[PBEsol (partly with r2SCAN force constants) + T-matrix and Boltzmann transport] α-gallium(III) nitride, Co substituting for Ga, q = -1, S = 3/2, without phonon–carrier scattering, n_def = 1×10²⁰ cm⁻³ (remark: the same calculation in r2SCAN missed its lab check on dopants that give free carriers; the defect's scattering is probably a little low; leaves out scattering by the defect's spin or reorientation): avg. phonon-defect relaxation rate 1/τ_def (f = 1 THz) = 0.030 ns⁻¹, avg. phonon-defect relaxation rate 1/τ_def (f = 1.5 THz) = 0.15 ns⁻¹, avg. phonon-defect relaxation rate 1/τ_def (f = 2 THz) = 0.48 ns⁻¹, avg. phonon-defect relaxation rate 1/τ_def (f = 3 THz) = 2.7 ns⁻¹, avg. phonon-defect relaxation rate 1/τ_def (f = 4 THz) = 15 ns⁻¹, avg. phonon-defect relaxation rate 1/τ_def (f = 6 THz) = 29 ns⁻¹
[transition-state theory on CCSD(T)//PBE0-D3(BJ)] gas-phase reaction SiH2Me2 → SiHMe + CH4 (remark: not checked against measurements): lg(k∞/s⁻¹) at T = 200 °C = -20.2, lg(k∞/s⁻¹) at T = 300 °C = -14.2, lg(k∞/s⁻¹) at T = 400 °C = -10.0